First-principles data

A dilute Sn solute in Zr5BN4 (I4/m) was studied in r2SCAN, where its ΔH_sol(Sn) equals 5.13 eV, its solution enthalpy ΔH_sol of Sn at the solid solubility limit equals 6.30 eV and its ΔV per Sn atom equals 2.1 Å3.
A dilute Sn solute in Ta4C2N (R-3m) was studied in r2SCAN, where its ΔH_sol(Sn) equals 2.73 eV, its solution enthalpy ΔH_sol of Sn at the solid solubility limit equals 2.73 eV and its ΔV per Sn atom equals 2.9 Å3.
Within r2SCAN, a dilute Sn solute in Zr3GaC2 (P63/mmc) is found to have a ΔH_sol(Sn) of -1.26 eV, a solution enthalpy ΔH_sol of Sn at the solid solubility limit of -0.21 eV and a ΔV per Sn atom of 3.9 Å3.
Dilute-limit Sn incorporation in C49 titanium disilicide (Cmcm) was studied in r2SCAN, where its ΔH_sol(Sn) equals 1.34 eV, its solution enthalpy ΔH_sol of Sn at the solid solubility limit equals 1.34 eV and its ΔV per Sn atom equals 10.5 Å3.
A dilute Sn solute in Hf6CN2 (P-31m) was studied in r2SCAN, where its ΔH_sol(Sn) equals 2.02 eV, its solution enthalpy ΔH_sol of Sn at the solid solubility limit equals 3.10 eV and its ΔV per Sn atom equals 1.4 Å3.
Dilute-limit Sn incorporation in monoclinic C2 N1 Ti8 (C2/m) was studied in r2SCAN, where its ΔH_sol(Sn) equals 1.11 eV, its solution enthalpy ΔH_sol of Sn at the solid solubility limit equals 2.43 eV and its ΔV per Sn atom equals 3.5 Å3.
A dilute Sn solute in V5Co (Cmmm) was studied in r2SCAN, where its ΔH_sol(Sn) equals 0.19 eV, its solution enthalpy ΔH_sol of Sn at the solid solubility limit equals 0.78 eV and its ΔV per Sn atom equals 12.7 Å3.
Within r2SCAN, a dilute Sn solute in WMo (Fd-3m) is found to have a ΔH_sol(Sn) of 1.25 eV, a solution enthalpy ΔH_sol of Sn at the solid solubility limit of 1.25 eV, a ΔV per Sn atom of 3.6 Å3 and a Sn–vacancy binding energy of 0.87 eV.
Within r2SCAN, dilute-limit Sn incorporation in orthorhombic B2 Ir3 (Fdd2) is found to have a ΔH_sol(Sn) of 0.41 eV, a solution enthalpy ΔH_sol of Sn at the solid solubility limit of 1.01 eV and a ΔV per Sn atom of 5.0 Å3.
Within r2SCAN, dilute-limit Sn incorporation in monoclinic C3 Ti5 Zr1 (C2/m) is found to have a ΔH_sol(Sn) of 2.46 eV, a solution enthalpy ΔH_sol of Sn at the solid solubility limit of 4.17 eV and a ΔV per Sn atom of 4.0 Å3.
A dilute Sn solute in HfTi5C5 (C2/m) was studied in r2SCAN, where its ΔH_sol(Sn) equals 3.01 eV, its solution enthalpy ΔH_sol of Sn at the solid solubility limit equals 3.78 eV and its ΔV per Sn atom equals 4.3 Å3.
Dilute-limit Sn incorporation in tetragonal Fe5 Ir4 (I4/mmm) was studied in r2SCAN, where its ΔH_sol(Sn) equals 0.24 eV, its solution enthalpy ΔH_sol of Sn at the solid solubility limit equals 0.55 eV and its ΔV per Sn atom equals 5.4 Å3.